DFT-r2SCAN run on Ta2MoAl8Ni (P3m1) finished: average DOS within approximately ±0.4 eV of the Fermi level = 0.292 states/eV per atom
DFT-r2SCAN run on stannite copper cadmium tin selenide, -3% uniaxial strain along [100] finished: strain energy = 2.423 meV per atom, σ_uniaxial (tensile > 0) = -1.009 GPa
DFT-HSE06 run on Ca2HfO4 (I4/mmm) finished: theoretical bandgap = 5.11 eV
DFT-r2SCAN run on Hf5 Sb4 (I4/m) finished: average DOS within approximately ±0.2 eV of the Fermi level = 0.835 states/eV per atom
DFT-HSE06 run on Bi5 Cu4 Y2 (I4/mmm) finished: atomic volume = 23.4 Å³ per atom
r2SCAN+rVV10 run on C6H14N8NiO2 (P2_1/c), at 8 GPa (remark: doubtful) finished: harmonic mean of the directional hole effective masses = 3.607 m₀
DFT (LDA) run on C4H6 (C2/m) finished: electron effective mass m* = 0.86 m₀
DFT-PBEsol run on Cr1 Li1 O4 Rb1 (P6_3) finished: elastic constant C33 = 63.13 GPa, elastic constant C44 = 18.05 GPa, polycrystalline Poisson's ratio ν (Hill average) = 0.281, longitudinal sound speed in the polycrystalline material = 4.064 km s⁻¹, polycrystalline shear wave velocity = 2.243 km s⁻¹, ΘD (elastic) = 293.5 K
r2SCAN+D3(BJ) run on Au1 Ga1 S1 Te1 (R3m) finished: formation energy = -0.16 eV/atom
PET-MAD-S 1.6 (machine-learned potential) run on Ba1 H1 Lu1 Te2 (P4/mmm) finished: bulk elastic modulus = 41 GPa
DFT-PBEsol run on Ba2 Mg1 Mn1 O6 (Fm-3m) finished: net magnetization = 0.10 μB per atom
vdW-DF2 run on Rb3RhO4 (I4/mmm), on the lattice of Cs3RhO4 finished: net magnetization = 0.25 μB per atom